Calculated properties

| formula | space group | case | functional | remark | ΔH_f [eV/atom] |
|---|---|---|---|---|---|
| MoReSe6Ta | Cm | two-dimensional crystal, 1L | PET-OMAD-S+D3(BJ) (machine-learned potential) | - | -0.45 |
| FeNbO6Sr2 | P2_1/c | - | GAM | not the ground state; doubtful: it includes the strain energy of another functional's geometry | -2.18 |
| O4SiSn | Pmmm | - | LDA | doubtful: it includes the strain energy of another functional's geometry | -2.32 |
| Pt3Se7TaTe | Pm | - | HSE06+D3(BJ) | doubtful: it includes the strain energy of another functional's geometry | -0.48 |